First-principles data

Within PBEsol, Tc2TaPa [Fm-3m, cubic] is found to have a rise of pressure for each kelvin at fixed volume and 300 K by PBEsol of 3.75 MPa/K and an absolute value of the mean linear thermal expansion at 300 K by PBEsol of 6.0 10⁻⁶/K.
Within r2SCAN, IrZr2 [I4/mcm, tetragonal] (wavelength: 633, thickness: 10) is found to have a mean absorption of a small sphere in water from 400 to 700 nm of 14.0 μm² per μm³, a mean absorption of a small sphere in water from 700 to 1350 nm of 4.6 μm² per μm³ and a mean ε2 of the transitions between bands from 800 to 2500 nm of 49.3.
PtOsLu2 [Fm-3m, cubic] was studied in r2SCAN, where its density equals 16.08 g/cm³, its cohesive energy equals 6.37 eV/atom and its states at Fermi level equals 0.256 per eV per atom.
Within r2SCAN, with a core hole, NbSe2Br2 [C2/m] (element: Se) is found to have a mean Se 3d5/2 binding energy with a core hole of 54.71 eV and a range of the Se 3d5/2 binding energies over the sites of 0.03 eV.
ordered NaI0.6Br0.4 [Immm, orthorhombic] was studied in r2SCAN+rVV10, where its density equals 3.64 g/cm³, its energy above competing phases equals 12 meV/atom and its cohesive energy equals 2.89 eV/atom.
Within r2SCAN with independent particles and HSE06's gap, where absorption reaches 1 per μm, Mg2SrN2 [P-3m1, trigonal] is found to have a photon energy at which absorption reaches 1 per μm of 2.94 eV.
RuTcV2 [Fm-3m, cubic] was studied in PBEsol, where its resistivity at 300 K of a square wire 8 nm wide equals 44.3 μΩ cm.
BaIn4 [I4/mmm] was studied in r2SCAN+rVV10, where its net moment equals 0.00 μB per atom.
Tc5Si3 [Pbam, orthorhombic] was studied in r2SCAN (remark: the magnetic order is undecided), where its net moment equals 0.00 μB per atom.
Within r2SCAN, BiPbIn [P-6m2, hexagonal] is found to have an energy of formation of 0.06 eV per atom.
Within r2SCAN+rVV10, Bi2SnBa2 [Immm, orthorhombic] is found to have a density of 7.16 g/cm³, an energy above competing phases of 42 meV/atom, a cohesive energy of 3.48 eV/atom and a states at Fermi level of 0.45 per eV per atom.
CuSr [P6_3/mmc, hexagonal] was studied in PBEsol, where its phonon-limited resistivity at 300 K along the best direction equals 10.83 μΩ cm, its ratio of the highest to the lowest resistivity by direction equals 1.28 and its resistivity at 300 K of a square wire 8 nm wide equals 22.8 μΩ cm.
PdMgCa [Pnma, orthorhombic] was studied in r2SCAN, where its width of the hyperbolic range of photon energy equals 0.00 eV, its chroma C* equals 11, its lightness L* equals 87, its redness a* equals -1, its yellowness b* equals 11 and its least plasma energy over polarisations equals 4.19 eV.
Within HSE06, SrZnSbF [P4/nmm] is found to have a computed band gap of 0.56 eV.
Ba2GeSb4S10 [P4_2/mbc, tetragonal] was studied in HSE06, where its computed band gap equals 1.85 eV.
Within r2SCAN, of the electrons alone, ThNBr [P4/nmm, tetragonal] is found to have a refractive index of 2.320 and a birefringence of 0.246.
Within r2SCAN+rVV10, CdPb2O2Cl2 [C2/m, monoclinic] is found to have a mean electron mass of 0.53 electron masses.
Within a learned potential, at 300 K with vibrations, on a structure that the potential relaxed and DFT didn't, HoTlIn6 [P4/mmm] is found to have a volume at 300 K with vibrations by a learned potential of 25.46 Å³ per atom.
Within Boltzmann equation in PET-OMat, on a structure that the potential relaxed and DFT didn't, U2SrO7 [R-3m, rhombohedral] (temperature: 300) is found to have a share of the lattice thermal conductivity that is tunnelling between modes at 300 K by the Boltzmann equation in a learned potential of 18 %, a share of the heat-carrying phonons' scattering that is by four-phonon collisions at 300 K by the Boltzmann equation in a learned potential of 7 % and a free path beyond which half of the heat is carried at 300 K by the Boltzmann equation in a learned potential of 8.0 nm.
Within r2SCAN, Ca6P3N [R3] is found to have an energy of formation of -1.20 eV per atom.
Within Boltzmann equation in PET-MAD, on a structure that the potential relaxed and DFT didn't, NaIO3 [Pnma] (temperature: 300) is found to have a mean lattice thermal conductivity at 300 K by the Boltzmann equation in a learned potential of 1.83 W/(m K), a lattice thermal conductivity in its best direction at 300 K by the Boltzmann equation in a learned potential of 1.98 W/(m K), a lattice thermal conductivity in its worst direction at 300 K by the Boltzmann equation in a learned potential of 1.75 W/(m K), a ratio of the best direction's lattice thermal conductivity to the worst's at 300 K by the Boltzmann equation in a learned potential of 1.13, a mean lattice thermal conductivity with one isotope of each element at 300 K by the Boltzmann equation in a learned potential of 1.84 W/(m K) and a mean width of the phonons, as a share of their frequency, at 300 K by the Boltzmann equation in a learned potential of 3.5 %.
Experimentally, MgCsI3 (P63/mmc) has a band gap of 4.8 eV (CsNiCl3 type, approximate value). MgCsI3 [P6_3/mmc, hexagonal] was studied in HSE06, where its computed band gap equals 4.05 eV.
Within r2SCAN, Pt5SiH2 [P4/mmm, tetragonal] is found to have a net moment of 0.00 μB per atom.
ScI3Cl2 [C2/m, monoclinic] was studied in r2SCAN, where its electronic permittivity equals 5.18.
Within HSE06, CuAu-ordered Ga2SbAs [P-4m2] is found to have a volume of 25.9 Å³ per atom.
Within r2SCAN+D4, MoO3 [C2221] is found to have a net moment of 0.00 μB per atom.
Ti2O3F [P4/mmm, tetragonal] (wavelength: 633, thickness: 10) was studied in PBEsol, from the optical spectrum, where its plasma energy of the free electrons equals 4.13 eV.
Within the Bethe-Salpeter equation (on r2SCAN's bands), Cs6OSe2 [P-3m1] is found to have a binding energy of the lowest singlet exciton by the Bethe-Salpeter equation of 0.727 eV, a height of the first bright exciton above the lowest singlet of 438 meV, a total oscillator strength of the first bright exciton of 0.16 per nm³, a best-polarised oscillator strength of the first bright exciton of 0.2 per nm³ and a height of the lowest singlet exciton above the lowest triplet of 17.2 meV.
Ba2NF [R-3m] was studied in r2SCAN+rVV10, where its energy of formation equals -2.03 eV per atom.
In the lab, AlKO2 (cubic, Fd-3m) shows a refractive index of 1.603 (single crystal, at 589 nm). AlKO2 [I-42d, tetragonal] was studied in r2SCAN, of the electrons alone, at long wavelengths, where its refractive index equals 1.606 and its birefringence equals 0.006.
Within r2SCAN, Na3O3N [Cmm2, orthorhombic] (remark: without LO-TO splitting) is found to have a top optical phonon of 1297 cm⁻¹.
PbAgNa2F5 [Cmc2_1, orthorhombic] was studied in r2SCAN, where its density equals 5.69 g/cm³ and its cohesive energy equals 3.73 eV/atom.